First-principles data

Pb₂Lu₂O₅ (P4/mmm)
functional: GGA-PBEsol
mean electron effective mass: 0.23 m_e

TiMn₄Mo₅ (P4/mmm)
functional: GGA-PBEsol
formation energy: 0.08 eV/atom

MnFe₃Co₃ (Fmm2), under uniaxial strain of +1.2% in the [010] direction
functional: r²SCAN
net magnetic moment: 2.46 μB/atom

GeH₄ (monogermane) (P2₁2₁2₁)
functional: mTASK
median energy of the optical transitions: 12.71 eV